Compound & Space group & Functional & Net moment [μB/atom] \\
\hline
In$_{4}$MgAs$_{4}$Te & P$\bar{3}$m1, trigonal & r2SCAN+rVV10 & 0.00 \\